Simulation summary

[HSE06+D3] monoclinic PtSSe in No. 8, freestanding sheet, 2L: cleaving energy = 0.37 J/m2
[r2SCAN+SOC] orthorhombic Zr₂TiN in No. 71, (100) facet, film thickness 6.6 Å (remark: doubtful: it includes the strain energy of another functional's geometry): surface energy per unit area = 2.38 J/m2
[HSE06 hybrid DFT] orthorhombic Sc₂WBiO₈ in No. 65, (010) facet, film thickness 10.3 Å: work function φ = 6.12 eV
[r2SCAN meta-GGA] tetragonal Ba₂GaAl₄Si₃ in No. 115, neutral barium on the gallium site (Ba_Ga), 40-atom supercell, elemental reference states (remark: doubtful): ΔEf = 3.59 eV
[GGA-PBEsol] orthorhombic Cu₂HgGeS₂Te₂ in No. 42: calculated VBM–CBM gap = 0.00 eV
[HSE06 hybrid DFT] RhPd2In6 in P-3m1, (10-10) surface, 7.8 Å film (remark: doubtful: it includes the strain energy of another functional's geometry): surface energy per unit area = 0.99 J/m2
[HSE06 hybrid DFT] trigonal Zr₅Te₆ in No. 164, scandium at the zirconium position (Sc_Zr) (site 4 of 4), 1 out of 15: density of electronic states g(E) within roughly 0.4 eV on either side of the Fermi level = 0.439 states/eV per atom
[HSE06 hybrid DFT] tetragonal MgTiZn₆ in No. 123, neutral vacancy on the magnesium sublattice (V_Mg), 32-atom simulation cell: density of electronic states g(E) within roughly 0.4 eV on either side of the Fermi level = 0.477 states/eV per atom